Relaxed structures from a DFT study of an O vacancy near the interface of amorphous ZrO2 on amorphous SiO2

They can include metastable forms and reference structures, such as a clean host or a free molecule. Learned potentials proposed many of the starting structures, and made any amorphous part.

A periodic cell (O149Si35Zr40, charge +1, net moment 1 μB), relaxed in r2SCAN:
224
Lattice="11 0 0 0 11 0 0 0 24.5741" pbc="T T T"
Si 8.463 2.12 0.075
Zr 8.114 7.383 0.189
Zr 3.511 10.756 0.36
O 1.354 3.225 0.491
O 0.906 8.66 0.693
O 8.174 0.783 0.937
Zr 4.373 7.498 1.016
O 9.451 2.974 1.06
O 6.28 8.011 1.092
Zr 10.873 4.493 1.189
O 8.947 9.137 1.424
Zr 7.025 10.046 1.407
Zr 10.764 10.325 1.378
O 1.813 0.063 1.567
O 4.048 9.417 1.929
O 8.68 6.524 2.025
O 4.031 0.968 2.056
Zr 2.321 2.143 2.108
O 0.693 5.801 2.372
O 10.574 0.924 2.607
O 3.32 6.813 2.57
O 3.888 3.473 2.655
O 6.211 0.265 2.764
O 7.23 3.117 2.872
Zr 5.484 2.094 3.083
O 10.954 9.088 3.065
Zr 9.121 2.091 3.159
O 9.623 4.249 3.225
O 1.036 3.255 3.311
Zr 7.75 5.152 3.321
Zr 1.404 7.607 3.295
O 7.268 9.117 3.288
Zr 9.095 8.228 3.393
Zr 3.007 10.233 3.465
O 5.817 5.639 3.568
Zr 3.882 5.224 3.801
O 2.376 1.133 3.977
O 8.233 0.595 4.258
Zr 0.228 4.938 4.443
O 10.677 7.013 4.436
O 8.122 6.727 4.613
O 2.061 5.927 4.696
O 2.378 8.697 4.763
Zr 6.436 10.283 4.753
O 4.431 10.151 4.92
O 5.495 1.594 4.966
O 9.943 2.435 5.143
Zr 1.06 1.996 5.2
O 9.188 9.075 5.348
O 3.873 3.867 5.395
O 7.429 4.438 5.481
O 6.015 8.283 5.553
O 0.228 0.148 5.704
O 4.372 6.336 5.654
O 1.245 3.885 5.88
Zr 6.448 6.348 5.91
Zr 9.133 0.237 6.039
O 10.039 5.247 6.152
Zr 4.014 8.461 6.208
Zr 9.711 7.323 6.298
Zr 4.388 2.232 6.569
O 7.179 10.649 6.616
Zr 8.852 3.616 6.651
Zr 2.722 5.168 6.712
O 2.364 1.621 6.768
O 8.365 1.744 7.164
O 0.413 7.987 7.192
Zr 0.793 10.019 7.249
O 7.97 6.834 7.251
O 2.749 9.742 7.444
O 4.829 0.504 7.612
O 3.117 7.026 7.584
O 5.934 2.843 7.771
O 9.755 10.279 7.8
O 3.402 3.656 8.046
O 5.017 8.736 7.999
O 10.974 2.982 8.106
O 1.218 5.462 8.13
O 5.776 5.75 8.184
Zr 6.742 0.892 8.276
O 8.695 4.176 8.593
Zr 1.756 2.182 8.714
O 0.891 0.354 8.775
Zr 1.607 7.37 8.92
Zr 7.753 6.027 9.141
Zr 3.948 10.331 9.113
Zr 10.766 4.572 9.332
Zr 5.054 3.988 9.426
O 9.756 6.453 9.381
Zr 4.828 7.351 9.436
O 8.374 1.08 9.7
O 3.338 1.278 9.669
O 0.355 8.893 9.684
O 6.029 10.425 9.702
O 3.109 8.493 9.791
Zr 10.052 10.743 9.796
O 6.864 7.592 9.94
O 3.724 5.755 10.043
O 5.917 2.185 10.241
O 1.336 3.501 10.411
O 6.812 4.624 10.361
O 1.027 6.243 10.64
Zr 7.927 2.873 10.672
O 9.008 9.231 10.773
O 9.789 3.708 11.006
Zr 10.388 7.644 11.067
Zr 6.995 9.346 11.141
O 10.818 0.915 11.16
O 3.953 3.628 11.203
O 5.051 8.296 11.447
O 3.845 10.56 11.463
Zr 4.207 1.645 11.605
Zr 2.538 5.048 11.628
Zr 0.179 2.583 12.069
O 8.968 6.593 12.092
O 7.337 10.906 12.259
Si 4.157 9.277 12.394
O 2.331 1.873 12.504
O 7.926 2.413 12.567
O 0.36 7.957 12.733
O 5.486 1.581 13.106
O 0.98 4.342 13.11
O 7.256 8.188 13.128
Si 7.055 1.186 13.193
O 3.444 5.903 13.176
O 2.949 8.665 13.272
Si 8.399 7.059 13.509
O 5.239 9.737 13.555
O 0.285 1.835 13.933
Si 1.837 1.418 14.009
O 2.039 10.857 14.216
Si 0.07 7.663 14.289
Si 6.169 8.649 14.301
O 9.627 4.188 14.422
O 7.704 5.902 14.389
Si 4.297 6.047 14.535
O 9.463 7.84 14.461
Si 0.22 4.609 14.556
O 5.341 7.306 14.563
Si 2.351 9.354 14.628
O 7.573 0.859 14.684
O 5.05 4.623 14.764
O 0.43 6.183 14.783
O 2.776 2.196 15.053
O 0.986 8.672 15.147
Si 8.402 4.779 15.333
O 7.078 9.332 15.448
O 3.436 9.315 15.834
O 7.218 3.817 15.914
O 0.722 3.897 15.904
O 3.458 6.319 15.916
Si 7.672 10.81 15.885
Si 5.6 3.946 16.137
Si 3.371 2.039 16.548
O 4.917 2.509 16.466
O 9.173 10.841 16.517
O 9.153 5.447 16.602
O 0.269 1.466 16.983
O 6.689 0.286 17.059
O 3.074 0.55 17.077
Si 0.866 2.985 17.217
Si 3.357 9.991 17.308
O 5.12 4.91 17.373
Si 4.22 6.272 17.355
O 2.458 2.96 17.525
Si 10.017 0.659 17.643
O 5.297 7.469 17.592
Si 8.899 5.739 18.164
O 2.34 9.111 18.21
O 4.695 9.974 18.164
O 7.624 6.661 18.32
O 9.127 1.807 18.405
Si 6.176 10.501 18.352
O 0.084 3.572 18.509
O 3.125 6.517 18.522
Si 6.45 7.637 18.722
O 7.024 9.157 18.701
O 10.166 6.494 18.799
O 10.488 10.632 18.814
O 8.608 4.345 18.934
Si 9.659 3.148 19.156
Si 2.595 7.884 19.248
O 6.237 0.546 19.555
O 1.227 7.546 19.969
Si 10.684 7.207 20.139
O 5.938 7.213 20.207
Si 10.023 10.21 20.312
O 3.618 8.349 20.433
O 9.911 8.604 20.432
O 8.586 10.841 20.658
Si 7.17 0.569 20.847
O 9.817 2.931 20.761
O 7.362 2.114 21.222
Si 4.744 7.532 21.253
O 10.526 6.2 21.41
O 0.082 10.806 21.397
Si 8.637 2.866 21.854
O 4.063 6.195 21.863
O 6.351 10.825 22.008
O 8.069 4.29 22.371
O 5.378 8.418 22.477
O 1.22 1.805 22.74
Si 0.611 0.288 22.832
O 2.81 4.027 22.946
O 5.423 4.243 22.923
O 1.188 7.487 22.929
Si 10.798 6.591 22.956
Si 4.057 5.099 23.062
Si 6.206 9.673 23.086
O 9.129 2.025 23.165
O 1.872 10.236 23.256
Si 6.91 4.331 23.522
O 9.603 7.496 23.506
Si 2.16 2.742 23.674
O 7.555 9.215 23.818
Si 1.71 8.661 23.881
O 10.887 5.335 23.992
O 10.646 0.061 24.086
O 3.297 8.607 24.234
O 3.217 1.755 24.406
O 7.163 5.682 24.351
O 5.465 10.421 24.374
O 7.094 2.995 24.457
O 4.035 5.866 24.481

A periodic cell (O149Si35Zr40, charge +2), relaxed in r2SCAN:
224
Lattice="11 0 0 0 11 0 0 0 24.5741" pbc="T T T"
Si 8.436 2.113 0.06
Zr 8.094 7.378 0.193
Zr 3.446 10.715 0.354
O 1.374 3.227 0.475
O 0.998 8.651 0.69
O 8.091 0.786 0.915
Zr 4.359 7.463 0.979
O 9.468 2.91 1.059
Zr 10.853 4.446 1.145
O 6.248 8.014 1.148
O 8.983 9.128 1.43
Zr 7.054 10.034 1.423
Zr 10.788 10.3 1.355
O 1.778 0.13 1.601
O 3.78 9.323 1.941
O 8.675 6.521 2.025
O 4.028 0.921 2.07
Zr 2.354 2.171 2.093
O 0.689 5.745 2.345
O 3.3 6.721 2.512
O 10.468 0.798 2.651
O 3.931 3.451 2.66
O 6.153 0.181 2.798
O 7.243 3.112 2.877
O 0.067 9.02 3.017
Zr 5.52 2.068 3.07
Zr 9.125 2.084 3.179
O 9.617 4.238 3.209
Zr 1.403 7.49 3.232
O 0.997 3.191 3.286
Zr 7.757 5.158 3.336
O 7.336 9.118 3.31
Zr 9.143 8.219 3.39
Zr 3.1 10.341 3.528
O 5.834 5.656 3.577
Zr 3.914 5.21 3.809
O 2.433 1.188 4.014
O 8.187 0.623 4.298
Zr 0.218 4.883 4.432
O 10.712 6.969 4.394
O 2.436 8.697 4.54
O 8.149 6.738 4.621
O 2.054 5.913 4.659
Zr 6.481 10.264 4.775
O 5.494 1.632 4.956
O 4.444 10.201 4.955
Zr 1.069 1.975 5.241
O 9.956 2.428 5.152
O 9.249 9.076 5.331
O 3.864 3.873 5.4
O 7.432 4.456 5.493
O 6.002 8.288 5.535
O 4.374 6.336 5.652
O 0.25 0.137 5.77
O 1.253 3.875 5.869
Zr 6.459 6.35 5.929
Zr 9.149 0.244 6.056
O 10.046 5.236 6.134
Zr 4.013 8.451 6.219
Zr 9.725 7.305 6.288
Zr 4.399 2.248 6.578
O 7.201 10.636 6.635
Zr 8.851 3.617 6.674
Zr 2.717 5.166 6.714
O 2.376 1.638 6.796
O 8.366 1.748 7.17
O 0.418 7.977 7.179
O 7.988 6.861 7.252
O 2.739 9.757 7.39
Zr 0.759 10.011 7.354
O 3.085 7.04 7.546
O 4.846 0.509 7.601
O 5.942 2.854 7.775
O 9.721 10.312 7.835
O 3.413 3.679 8.046
O 5.013 8.732 7.971
O 10.965 2.989 8.099
O 1.219 5.45 8.132
O 5.791 5.777 8.173
Zr 6.749 0.903 8.292
O 8.691 4.2 8.593
Zr 1.754 2.203 8.734
O 0.882 0.379 8.842
Zr 1.607 7.354 8.93
Zr 3.95 10.349 9.095
Zr 7.761 6.056 9.153
Zr 10.756 4.574 9.344
Zr 5.056 4.004 9.431
O 9.768 6.465 9.375
Zr 4.835 7.368 9.449
O 0.354 8.901 9.642
O 8.365 1.115 9.72
O 3.35 1.29 9.651
O 6.019 10.43 9.703
O 3.11 8.51 9.756
Zr 10.016 10.789 9.843
O 6.868 7.623 9.938
O 3.72 5.78 10.03
O 5.913 2.205 10.244
O 1.32 3.504 10.415
O 6.807 4.654 10.366
O 1.026 6.249 10.645
Zr 7.905 2.898 10.715
O 9.003 9.252 10.789
O 9.775 3.723 11.016
Zr 10.384 7.665 11.065
O 10.776 0.924 11.225
O 3.943 3.643 11.19
Zr 6.985 9.364 11.173
O 5.041 8.302 11.44
O 3.838 10.567 11.447
Zr 4.187 1.654 11.608
Zr 2.536 5.061 11.645
Zr 0.166 2.607 12.101
O 8.951 6.621 12.068
O 7.342 10.941 12.262
Si 4.146 9.286 12.387
O 2.316 1.888 12.501
O 7.89 2.449 12.605
O 0.354 7.959 12.728
O 5.458 1.584 13.103
O 0.996 4.36 13.117
O 7.252 8.206 13.139
Si 7.03 1.203 13.217
O 3.456 5.914 13.172
O 2.939 8.671 13.259
Si 8.392 7.066 13.501
O 5.242 9.745 13.534
Si 1.839 1.428 14.015
O 0.289 1.856 13.955
O 2.043 10.866 14.197
Si 0.066 7.673 14.289
Si 6.16 8.666 14.314
O 9.643 4.196 14.408
O 7.708 5.895 14.367
Si 4.304 6.052 14.541
O 9.458 7.841 14.453
Si 0.232 4.623 14.57
O 5.339 7.319 14.567
Si 2.344 9.363 14.618
O 7.523 0.878 14.712
O 5.059 4.629 14.759
O 0.439 6.198 14.787
O 2.79 2.2 15.048
O 0.974 8.694 15.137
Si 8.409 4.778 15.32
O 7.052 9.36 15.465
O 3.432 9.314 15.816
O 7.225 3.819 15.905
O 0.734 3.906 15.911
O 3.456 6.313 15.914
Si 7.663 10.831 15.915
Si 5.608 3.943 16.131
O 4.935 2.498 16.45
Si 3.388 2.035 16.543
O 9.184 10.865 16.497
O 9.164 5.444 16.586
O 0.286 1.47 16.988
O 6.731 0.302 17.133
O 3.085 0.546 17.067
Si 0.887 2.987 17.222
Si 3.36 9.985 17.294
O 5.112 4.895 17.37
Si 4.214 6.259 17.357
O 2.48 2.959 17.52
Si 10.024 0.668 17.637
O 5.295 7.451 17.59
Si 8.912 5.738 18.149
O 4.706 9.95 18.131
O 2.34 9.107 18.197
O 7.625 6.642 18.302
O 9.143 1.817 18.406
Si 6.176 10.477 18.384
O 0.112 3.575 18.517
O 3.115 6.51 18.521
Si 6.452 7.614 18.714
O 7.027 9.132 18.711
O 10.176 6.511 18.773
O 10.469 10.629 18.81
O 8.636 4.353 18.936
Si 9.684 3.154 19.158
Si 2.59 7.882 19.24
O 6.17 0.466 19.638
O 1.225 7.557 19.977
Si 10.679 7.215 20.121
O 5.938 7.184 20.199
Si 10 10.208 20.303
O 3.621 8.352 20.419
O 9.896 8.603 20.429
O 8.563 10.83 20.671
O 9.842 2.936 20.766
Si 7.158 0.578 20.882
O 7.374 2.141 21.166
Si 4.753 7.544 21.238
O 10.495 6.202 21.39
O 0.066 10.798 21.391
Si 8.643 2.871 21.834
O 4.068 6.219 21.877
O 6.394 10.931 22.143
O 8.088 4.296 22.369
O 5.407 8.467 22.428
O 1.226 1.787 22.738
Si 0.602 0.276 22.818
O 2.828 4.003 22.924
O 5.434 4.232 22.879
Si 10.772 6.57 22.936
O 1.17 7.451 22.917
Si 4.069 5.084 23.035
Si 6.19 9.701 23.122
O 9.098 2.01 23.152
O 1.865 10.218 23.249
Si 6.911 4.344 23.496
O 9.6 7.479 23.532
Si 2.176 2.725 23.657
Si 1.736 8.623 23.837
O 7.529 9.217 23.868
O 10.858 5.299 23.962
O 10.643 0.053 24.081
O 3.331 8.567 24.146
O 7.129 5.712 24.313
O 3.216 1.732 24.418
O 5.415 10.373 24.444
O 7.1 3.038 24.47
O 4.049 5.823 24.473

A periodic cell (O149Si35Zr40, charge +1, net moment 1 μB), relaxed in r2SCAN:
224
Lattice="11 0 0 0 11 0 0 0 24.5741" pbc="T T T"
O 7.1 3.344 0.053
Si 8.296 2.238 0.163
Zr 8.111 7.444 0.187
Zr 3.437 10.79 0.175
O 1.567 3.198 0.465
Zr 4.329 7.527 0.896
O 1.015 8.696 0.861
O 9.546 2.838 1.03
O 7.683 1.053 1.14
O 6.223 8.057 1.115
Zr 0.035 4.412 1.242
O 1.832 0.344 1.32
O 8.988 9.246 1.449
Zr 7.042 10.015 1.484
Zr 10.91 10.617 1.597
O 4.15 1.01 1.823
O 3.67 9.335 1.875
O 8.663 6.546 1.996
Zr 2.435 2.186 2.134
O 0.716 5.957 2.273
O 3.408 6.734 2.487
O 4.164 3.442 2.628
O 0.138 1.296 2.939
Zr 5.698 2.05 2.903
O 7.379 3.161 2.939
O 5.854 10.876 3.039
Zr 9.186 1.975 3.088
O 9.807 4.247 3.145
Zr 1.524 7.742 3.144
O 0.07 9.247 3.112
O 1.372 3.55 3.223
O 7.318 8.941 3.243
Zr 9.206 8.242 3.324
Zr 7.887 5.145 3.365
Zr 3.736 10.475 3.513
O 5.944 5.574 3.735
Zr 3.968 5.193 3.785
O 2.634 1.138 3.968
O 8.233 0.502 4.162
Zr 0.329 5.083 4.37
O 10.826 7.163 4.37
O 2.694 8.832 4.43
O 8.275 6.715 4.619
O 2.136 6.045 4.655
O 5.414 1.814 4.786
Zr 6.687 9.969 4.884
Zr 1.065 1.978 4.995
O 9.936 2.351 5.153
O 4.686 10.173 5.246
O 9.047 9.131 5.287
O 3.76 3.87 5.367
O 7.617 4.423 5.54
O 0.236 0.156 5.617
O 6.086 8.121 5.587
O 4.41 6.261 5.685
O 1.185 3.87 5.786
Zr 6.495 6.175 5.946
Zr 9.155 0.358 6.033
O 10.139 5.367 6.086
Zr 4.062 8.382 6.215
Zr 9.708 7.381 6.25
Zr 4.358 2.216 6.464
O 2.308 1.601 6.69
Zr 9.097 3.636 6.683
Zr 2.682 5.164 6.67
O 7.25 10.692 6.686
O 0.415 8.09 7.145
O 8.346 1.837 7.164
Zr 0.842 10.13 7.198
O 8.029 6.83 7.251
O 2.769 9.701 7.394
O 4.825 0.542 7.611
O 3.113 7.015 7.564
O 5.866 2.876 7.699
O 9.803 10.364 7.747
O 3.363 3.659 8.002
O 5.042 8.73 7.979
O 10.976 3.05 8.085
O 1.184 5.508 8.096
O 5.815 5.749 8.151
Zr 6.728 0.974 8.285
Zr 1.775 2.221 8.648
O 8.756 4.223 8.607
O 0.916 0.391 8.772
Zr 1.583 7.421 8.871
Zr 7.776 6.042 9.141
Zr 3.962 10.346 9.073
Zr 5.061 3.984 9.376
Zr 10.794 4.623 9.38
O 9.774 6.487 9.419
Zr 4.832 7.357 9.437
O 3.331 1.299 9.641
O 8.382 1.105 9.691
O 0.35 8.922 9.703
O 6.022 10.443 9.696
O 3.114 8.495 9.756
Zr 10.063 10.754 9.775
O 6.865 7.602 9.936
O 3.759 5.745 10.027
O 5.936 2.193 10.177
O 6.816 4.621 10.332
O 1.349 3.513 10.404
O 1.05 6.258 10.611
Zr 7.945 2.888 10.682
O 9.006 9.252 10.763
O 9.803 3.719 11.029
Zr 10.391 7.665 11.082
Zr 6.994 9.364 11.134
O 10.796 0.917 11.159
O 3.961 3.629 11.179
O 5.047 8.304 11.434
O 3.832 10.564 11.434
Zr 4.189 1.648 11.577
Zr 2.557 5.058 11.617
Zr 0.2 2.583 12.063
O 8.945 6.617 12.089
O 7.34 10.907 12.275
Si 4.144 9.285 12.373
O 2.333 1.87 12.504
O 7.903 2.421 12.571
O 0.381 7.87 12.751
O 5.469 1.58 13.073
O 0.978 4.337 13.136
O 7.247 8.204 13.146
Si 7.038 1.191 13.2
O 3.448 5.899 13.179
O 2.929 8.669 13.237
Si 8.384 7.064 13.517
O 5.218 9.746 13.542
O 0.281 1.835 13.927
Si 1.831 1.412 14.009
O 2.015 10.849 14.2
Si 0.066 7.618 14.309
Si 6.148 8.668 14.306
O 9.612 4.18 14.445
O 7.704 5.906 14.411
Si 4.293 6.051 14.547
O 9.463 7.831 14.464
Si 0.211 4.576 14.59
O 5.324 7.32 14.563
Si 2.325 9.341 14.598
O 7.526 0.882 14.708
O 5.052 4.631 14.78
O 0.418 6.15 14.845
O 2.762 2.184 15.059
O 0.971 8.658 15.136
Si 8.397 4.782 15.362
O 7.032 9.367 15.464
O 3.403 9.295 15.805
O 0.679 3.847 15.947
O 7.206 3.828 15.945
O 3.454 6.314 15.929
Si 7.642 10.836 15.916
Si 5.586 3.94 16.153
O 4.91 2.494 16.454
O 9.149 10.848 16.539
Si 3.365 2.025 16.552
O 9.158 5.432 16.637
O 0.258 1.418 17.048
O 6.694 0.318 17.122
O 3.086 0.533 17.074
Si 0.851 2.941 17.267
Si 3.333 9.965 17.278
O 5.071 4.87 17.399
Si 4.213 6.259 17.372
O 2.45 2.931 17.54
O 5.342 7.406 17.578
Si 9.983 0.633 17.697
O 4.701 9.875 18.069
Si 8.935 5.721 18.206
O 2.312 9.121 18.21
O 9.103 1.794 18.449
O 7.666 6.644 18.377
Si 6.143 10.458 18.353
O 3.127 6.551 18.539
O 0.095 3.51 18.587
Si 6.472 7.615 18.72
O 7.035 9.137 18.667
O 10.211 6.476 18.834
O 10.409 10.604 18.887
O 8.642 4.337 18.99
Si 9.655 3.112 19.228
Si 2.591 7.915 19.27
O 6.056 0.422 19.622
O 1.235 7.585 20.026
O 5.942 7.231 20.207
Si 10.698 7.195 20.186
O 3.636 8.403 20.429
Si 9.899 10.177 20.373
O 9.875 8.564 20.49
O 8.421 10.75 20.65
O 9.755 2.868 20.84
Si 7.045 0.549 20.866
O 7.273 2.118 21.101
Si 4.755 7.57 21.251
O 10.563 6.159 21.441
O 10.849 10.826 21.522
O 4.051 6.23 21.824
Si 8.502 2.829 21.859
O 6.289 10.93 22.144
O 7.991 4.286 22.338
O 5.427 8.444 22.472
O 1.038 1.816 22.802
O 2.746 4.034 22.818
Si 0.413 0.304 22.947
O 5.36 4.241 22.897
Si 3.989 5.104 22.994
Si 10.793 6.499 23.007
O 1.15 7.425 23.059
O 8.796 1.952 23.214
Si 6.195 9.704 23.15
O 1.666 10.215 23.295
Si 2.189 2.695 23.549
Si 6.841 4.48 23.474
O 9.602 7.424 23.534
O 3.348 1.644 23.935
O 7.571 9.294 23.879
O 10.871 5.228 24.027
Si 1.643 8.652 23.952
O 7.021 5.935 24.113
O 3.271 8.643 24.076
O 10.495 0.124 24.248
O 3.938 5.868 24.415
O 5.433 10.338 24.479

A periodic cell (O149Si35Zr40), relaxed in r2SCAN:
224
Lattice="11 0 0 0 11 0 0 0 24.5741" pbc="T T T"
O 7.096 3.117 0.008
Si 8.433 2.186 0.164
Zr 8.114 7.368 0.218
Zr 3.464 10.844 0.163
O 1.683 3.156 0.451
O 0.921 8.77 0.624
Zr 4.3 7.537 0.898
O 9.572 2.961 1.042
O 6.213 8.021 1.118
O 1.765 0.298 1.182
O 8.034 0.929 1.153
Zr 0.173 4.363 1.268
Zr 10.912 10.438 1.415
O 9.037 9.227 1.455
Zr 7.078 9.988 1.493
O 4.114 0.95 1.819
O 3.536 9.243 1.902
O 8.67 6.553 2.035
Zr 2.258 2.028 2.262
O 0.658 6.022 2.296
O 3.404 6.664 2.478
O 4.044 3.388 2.713
O 10.921 1.156 2.765
Zr 5.59 2.054 2.938
O 7.297 3.137 2.878
O 0.153 9.148 3.024
O 5.891 10.866 3.01
O 1.151 3.574 3.145
Zr 9.157 2.093 3.158
Zr 1.597 7.663 3.241
O 7.36 8.91 3.224
O 9.692 4.227 3.264
Zr 9.266 8.203 3.344
Zr 7.851 5.152 3.366
Zr 3.783 10.402 3.53
Zr 3.965 5.159 3.812
O 5.917 5.561 3.761
O 8.243 0.514 4.147
O 2.643 0.917 4.07
Zr 0.289 5.069 4.389
O 10.837 7.175 4.465
O 2.754 8.77 4.528
O 8.287 6.686 4.635
O 2.144 6.018 4.658
O 5.381 1.785 4.815
Zr 1.037 2.019 4.845
Zr 6.742 9.932 4.883
O 9.85 2.339 5.192
O 9.035 9.12 5.282
O 4.76 10.127 5.259
O 3.733 3.84 5.39
O 0.202 0.156 5.524
O 7.582 4.397 5.563
O 6.122 8.085 5.603
O 4.414 6.232 5.723
O 1.19 3.881 5.804
Zr 9.157 0.383 6.026
Zr 6.493 6.145 5.983
O 10.114 5.36 6.142
Zr 4.097 8.359 6.239
Zr 9.712 7.383 6.288
Zr 4.303 2.182 6.484
O 2.28 1.57 6.716
Zr 9.074 3.635 6.712
Zr 2.654 5.151 6.682
O 7.262 10.678 6.69
Zr 0.889 10.206 7.104
O 8.324 1.834 7.201
O 0.413 8.15 7.16
O 8.022 6.816 7.282
O 2.782 9.677 7.407
O 4.82 0.508 7.614
O 3.113 7.009 7.587
O 5.83 2.854 7.717
O 9.851 10.383 7.72
O 3.338 3.658 8.023
O 5.054 8.72 8.02
O 10.956 3.061 8.121
O 1.156 5.539 8.111
O 5.811 5.736 8.178
Zr 6.716 0.959 8.283
Zr 1.753 2.213 8.62
O 8.734 4.207 8.652
O 0.94 0.364 8.761
Zr 1.568 7.458 8.855
Zr 3.941 10.342 9.081
Zr 7.761 6.032 9.169
Zr 5.05 3.97 9.382
Zr 10.79 4.636 9.402
O 9.754 6.491 9.446
Zr 4.818 7.352 9.466
O 3.327 1.303 9.64
O 8.372 1.074 9.701
O 6.005 10.445 9.72
Zr 10.085 10.731 9.749
O 3.104 8.492 9.781
O 0.342 8.925 9.762
O 3.754 5.733 10.042
O 6.851 7.586 9.977
O 5.933 2.184 10.189
O 1.346 3.532 10.423
O 6.799 4.609 10.356
O 1.044 6.276 10.625
Zr 7.949 2.876 10.66
O 8.995 9.249 10.756
O 10.806 0.925 11.122
O 9.799 3.721 11.051
Zr 10.392 7.666 11.103
Zr 6.993 9.37 11.132
O 3.951 3.622 11.192
O 5.038 8.308 11.464
O 3.804 10.562 11.452
Zr 4.182 1.645 11.566
Zr 2.547 5.058 11.607
Zr 0.2 2.577 12.051
O 8.949 6.624 12.134
O 7.328 10.892 12.309
Si 4.13 9.291 12.391
O 2.329 1.857 12.511
O 7.902 2.412 12.557
O 0.364 7.916 12.781
O 5.457 1.588 13.071
O 0.97 4.337 13.133
Si 7.023 1.199 13.195
O 3.44 5.901 13.184
O 7.242 8.218 13.171
O 2.921 8.669 13.267
Si 8.379 7.085 13.55
O 5.192 9.76 13.567
O 0.272 1.832 13.925
Si 1.821 1.409 14.011
O 1.997 10.848 14.235
Si 0.055 7.636 14.332
Si 6.133 8.684 14.315
O 9.601 4.181 14.442
O 7.7 5.926 14.446
Si 4.288 6.057 14.543
O 9.453 7.852 14.506
Si 0.201 4.582 14.575
O 5.316 7.329 14.572
Si 2.321 9.342 14.627
O 7.489 0.917 14.718
O 5.054 4.64 14.782
O 0.401 6.156 14.838
O 2.756 2.181 15.064
O 0.976 8.65 15.179
Si 8.398 4.785 15.369
O 7.005 9.393 15.48
O 3.404 9.304 15.834
O 0.681 3.855 15.93
O 3.451 6.315 15.93
Si 7.619 10.865 15.913
O 7.207 3.83 15.953
Si 5.588 3.949 16.153
O 4.903 2.508 16.46
O 9.138 10.879 16.503
Si 3.36 2.033 16.554
O 9.178 5.416 16.642
O 0.256 1.431 17.036
O 6.699 0.348 17.143
O 3.086 0.544 17.095
Si 0.846 2.956 17.25
Si 3.342 9.978 17.304
O 5.087 4.887 17.399
Si 4.221 6.271 17.365
O 2.443 2.944 17.537
O 5.339 7.433 17.565
Si 9.977 0.64 17.669
O 4.71 9.905 18.1
Si 8.934 5.723 18.203
O 2.33 9.128 18.242
O 7.664 6.655 18.33
Si 6.157 10.481 18.373
O 9.112 1.794 18.451
O 3.145 6.552 18.542
O 0.083 3.534 18.561
Si 6.481 7.633 18.695
O 7.05 9.152 18.651
O 10.198 6.478 18.847
O 10.389 10.565 18.819
O 8.624 4.34 18.985
Si 9.654 3.125 19.215
Si 2.607 7.907 19.285
O 6.086 0.431 19.655
O 1.247 7.551 20.015
O 5.968 7.246 20.185
Si 10.71 7.178 20.203
Si 9.926 10.175 20.329
O 3.65 8.382 20.451
O 9.916 8.567 20.504
O 8.445 10.726 20.636
O 9.781 2.897 20.822
Si 7.082 0.527 20.899
O 7.328 2.087 21.168
Si 4.788 7.549 21.249
O 10.561 6.136 21.445
O 10.901 10.902 21.397
O 4.116 6.186 21.791
Si 8.569 2.825 21.884
O 6.339 10.88 22.168
O 8.022 4.259 22.393
O 5.467 8.4 22.48
Si 0.473 0.324 22.841
O 1.076 1.841 22.775
O 2.798 4.02 22.788
O 5.392 4.216 22.939
O 1.178 7.449 22.935
Si 4.024 5.088 22.99
Si 10.863 6.459 23.014
O 1.732 10.24 23.11
O 8.961 1.961 23.214
Si 6.228 9.656 23.178
Si 2.261 2.676 23.535
Si 6.868 4.366 23.542
O 9.623 7.3 23.59
O 3.432 1.586 23.774
Si 1.678 8.705 23.787
O 7.604 9.226 23.892
O 0.066 5.209 24.021
O 3.287 8.671 24.041
O 10.52 0.059 24.106
O 7.073 5.766 24.292
O 3.945 5.891 24.385
O 5.475 10.298 24.507
